Q: What does DFT-LDA give for CuHgAl4 (P4/mmm, No. 123) (remark: doubtful: it includes the strain energy of another functional's geometry)?
A: The mixing enthalpy with respect to Fm-3m HgAl2 and Fm-3m CuAl2 is -3.01 meV per atom.

Task: estimate the DD-r2SCANH result for griceite (LiF) ((110)-plane biaxial strain: +1.6%, cell clamped out of plane).
Answer: calculated band gap Eg 15.21 eV
Experiment gives unstrained LiF (NaCl structure, Fm-3m) a band gap of 13.6 eV.

Task: estimate the EAM (force field) result for TaPt (P4/nmm, No. 129) (biaxially strained by +1.5% in the (100) plane) (remark: without LO-TO splitting).
Answer: highest-frequency Γ mode without LO–TO splitting 145 cm⁻¹

Task: estimate the HSE06 hybrid DFT result for Mo3Si4 (I4/mmm, No. 139).
Answer: cell volume per atom 13.5 Å3/atom

Task: estimate the DFT (PBEsol) result for Cs3Ag2Cl2Br3 (I4/mmm, No. 139).
Answer: formation energy -1.34 eV atom⁻¹

Task: estimate the SevenNet-0 (machine-learned potential) result for RuAu3 (P-6m2, No. 187) (remark: without LO-TO splitting).
Answer: highest-frequency Γ mode without LO–TO splitting 289 cm⁻¹

Q: What does DFT (PBEsol) give for NaHfS2 (R-3m)?
A: The Debye temperature from elastic constants is 329.4 K.

Task: estimate the rVV10 result for Mo3S3Se2Te (Cm) (+1.5% biaxial strain in the (001) plane).
Answer: lowest zone-center optical phonon frequency (negative if imaginary) 87.16 cm⁻¹

Q: What does r2SCAN+D3(BJ) give for BiSAt (P21/m, No. 11) (+1.5% [100] uniaxial strain)?
A: The cell volume per atom is 36.7 Å3/atom.

Task: estimate the DFT-LDA result for L12 VIr3 (9 GPa) (remark: doubtful: differences from other cells or methods may come from unequal k-meshes, smearings or other settings).
Answer: lowest zone-center optical phonon frequency (negative if imaginary) 130.7 cm⁻¹

Task: estimate the vdW-DF2 result for TaNi2Si2 (I4/mmm, No. 139).
Answer: calculated band gap Eg 0.00 eV

Task: estimate the DFT (PBEsol) result for Zn3AsBr2Cl (Pm, No. 6).
Answer: cell volume per atom 26.7 Å3/atom

Task: estimate the HSE06 hybrid DFT result for Rb2InBiCl6 (R3, No. 146).
Answer: formation energy -1.47 eV atom⁻¹

Q: What does DFT (PBEsol) give for Ra2ZnSeO6 (Fm-3m, No. 225) (lattice fixed to that of Ra2ZnTeO6) (remark: doubtful: two programs disagree under PBEsol)?
A: The lowest zone-center optical phonon frequency (negative if imaginary) is -49.76 cm⁻¹.

Task: estimate the SG4 result for wurtzite BeO (P63mc) (+2% uniaxial strain along [1-100]) (remark: without LO-TO splitting).
Answer: highest-frequency Γ mode without LO–TO splitting 860 cm⁻¹
In the lab, unstrained BeO (bromellite, P63mc) shows a highest zone-centre phonon of 1097 cm⁻¹ (Raman).

Q: What does HSE06 hybrid DFT give for CaMn2Si2N (I4/mmm, No. 139) (remark: not the ground state)?
A: The DOS within ~0.2 eV of EF is 0.415 states/eV per atom, the spin polarization ratio near the Fermi energy is -53.69 % and the highest spin moment of any atom is 3.515 μ_B.